Simulation summary

We ran HSE06 ΔSCF on r2SCAN+rVV10 geometries on a C atom (in C7H6O; bonded to H and 2 C; one of 5 alike) of reacted benzaldehyde (inserted into a surface Si-O bond) on dried a-SiO₂ slab with a free OH coverage of 1.4 nm⁻² and strained Si exposed at the surface (coverage 0.69 per nm²) (remark: not checked against measurements; one small patch, and a learned potential made the glass; the surface is metastable, as it has a lower form; other products may be lower) and found that its core-level C 1s binding-energy shift (relative to C bonded to H and 2 C in gaseous benzaldehyde, 1.39 and 1.39 Å from its heavy neighbours) is -0.99 eV.
When a C atom (bonded to H and 2 C; one of 5 alike) of intact adsorbed aniline on surface-hydroxylated m-HfO₂(-111) (2.3 OH_t and 2.3 OH_br per nm²) (coverage 0.76 per nm²) is calculated with PBEsol ΔSCF on r2SCAN+rVV10 geometries (remark: not checked against measurements), the core-level C 1s binding-energy shift (relative to C bonded to H and 2 C in gaseous aniline, 1.39 and 1.40 Å from its heavy neighbours) is -0.09 eV.
When a C atom (in C3H9HfO3; bonded to 3 H and O; one of 3 alike) of the adsorbed product of the step O-H* + Hf(OMe)4 → O-Hf(OMe)3* + MeOH on hydroxyl-terminated α-Al₂O₃(0001) at a bridging OH coverage of 15.3 nm⁻² (coverage 0.73 per nm²) is calculated with PBEsol ΔSCF on r2SCAN+rVV10 geometries (remark: not checked against measurements; the product may have lower forms), the C 1s ΔBE vs. C bonded to 3 H and O in Hf(OMe)4 gas is -1.60 eV.
We ran r2SCAN ΔSCF on r2SCAN+rVV10 geometries on a C atom (in CH3Cl2Si; bonded to 3 H and Si) of reacted SiMeCl3 (split into CH3Cl2Si (on Si) and Cl (on Si)) on clean Si(100)-p(2×2) with buckled dimers (coverage 0.85 per nm²) (remark: not checked against measurements; other products may be lower) and found that its core-level C 1s binding-energy shift (relative to C bonded to 3 H and Si in gaseous SiMeCl3) is -1.47 eV, its initial-state part of the C 1s shift (relative to C bonded to 3 H and Si in gaseous SiMeCl3) is 0.07 eV and its final-state (screening) part of the C 1s shift (relative to C bonded to 3 H and Si in gaseous SiMeCl3) is -1.54 eV.